Calculated properties

crystal & symmetry & case & method & remark & result & expt. \\
\hline
HfZrN2 & C2/m & - & DFT (PBE) & - & density of states within about 0.2 eV of the Fermi level 0.315 states/eV per atom; shear modulus (Hill average) 149.5 GPa; Young's modulus (Hill average) 375.4 GPa; Poisson's ratio (Hill average) 0.255; longitudinal speed of sound in a polycrystal 6.633 km/s; transverse speed of sound in a polycrystal 3.801 km/s & - \\
SnSi3 & P-4m2 & Bi substituting for Sn, 25% Bi & DFT (LDA) & - & calculated gap between filled and empty levels 0.000 eV & - \\
ilmenite sodium antimonate(10$\bar{1}$1) slab & #148 & film thickness 18.0 Å & PBE0@PBE & - & calculated smallest direct gap 4.207 eV & bulk NaSbO3 (ilmenite, R-3): band gap 3.6 eV \\
ScVSi$_{2}$(100) slab & #31 & film thickness 7.2 Å & DFT (PBEsol) & - & work function 3.96 eV & - \\
germanium diselenide & #122 & neutral Ge on the Se site, in the selenium-rich limit, using a cell of 24 atoms & vdW-DF-cx & doubtful: it includes the strain energy of another functional's geometry & defect formation energy 1.88 eV & - \\
Ni$_{2}$InSb(100) slab & #31 & film thickness 5.7 Å & DFT (LDA) & - & work function 4.72 eV & - \\
hafnium tetrachloride & #13 & - & SevenNet-l3i5+D3(BJ) (machine-learned potential) & - & energy of formation -1.96 eV/atom & formation enthalpy -237 kcal/mol (298 K) \\
rocksalt zinc(II) oxide(001) slab & - & film thickness 10.7 Å & DFT (PBEsol) & - & electron affinity 4.36 eV & ZnO (P63mc): electron affinity 4.17 eV (from conduction band minimum versus vacuum) \\
Zn$_{3}$STe$_{2}$(11$\bar{2}$0) slab & #156 & film thickness 8.3 Å & DFT (PBEsol) & - & mean distance to the nearest neighbour 2.434 Å; distance between the film's outermost nuclei 6.985 Å; shortest distance between two atoms 2.256 Å & - \\
Hg2MgSTe2 & Imm2 & (100) surface, 6.7 Å film & DFT (PBEsol) & - & surface energy 0.30 J/m2 & - \\
ordered PtS$_{0.5}$Se$_{1.5}$ & #156 & neutral Se on the S site, 24-atom supercell & optB88-vdW & - & density of states within about 0.4 eV of the Fermi level 0.235 states/eV per atom & - \\
RbAuS(100) slab & #63 & film thickness 16.5 Å & PW91 & - & electron affinity 2.33 eV & - \\